First-principles data

Q: What does BSE on r2SCAN give for monoclinic LiTlHPO₃ (C2)?
A: The linear dichroism in Li K-edge XAS is 6.57 Mb and the energy of the first Li K-edge peak below the conduction band minimum (BSE) is 0.7 eV.

Task: estimate the BSE on r2SCAN result for Rb2LiAlH6 (Fm-3m).
Answer: linear dichroism in Li K-edge XAS 0.000 Mb and energy of the first Li K-edge peak below the conduction band minimum (BSE) 0.6 eV